Calculated properties

[HSE] IrNi₅Ge₃ (Amm2, No. 38): formation energy = -0.32 eV per atom
[GGA-PBEsol] cubic TaPb₂ScO₆ (Fm-3m, No. 225): formation energy = -2.44 eV per atom
[r²SCAN+SOC] Au₅Si₃ (P4/mmm, No. 123) (remark: doubtful: it includes the strain energy of another functional's geometry): formation energy = 0.24 eV per atom
[GGA-PBEsol] Au₅Mg (P-62m, No. 189): formation energy = -0.27 eV per atom
[GGA-PBEsol] Mg2PdO4 (Cmmm): formation energy = -1.88 eV per atom
[GGA-PBEsol] BeAg2F4 (I-42m): formation energy = -1.83 eV per atom
[MACE-MPA-0 (machine-learned potential)] VSiC₂ (P3m1, No. 156): formation energy = -0.04 eV per atom
[GGA-PBEsol] Al₅CuRh₄ (P4/mmm, No. 123): formation energy = -0.92 eV per atom
[BEEF-vdW] WLaO₄ (I4₁/a, No. 88) (remark: doubtful: it includes the strain energy of another functional's geometry): formation energy = -2.69 eV per atom
[PET-MAD-S 1.6 (machine-learned potential)] In4Sb (P-3m1): formation energy = 0.07 eV per atom
[r²SCAN] Sb4N6Se (Pnnm): formation energy = 0.88 eV per atom
[GGA-PBEsol] AlCd₂LiSe₄ (I-4, No. 82): formation energy = -0.81 eV per atom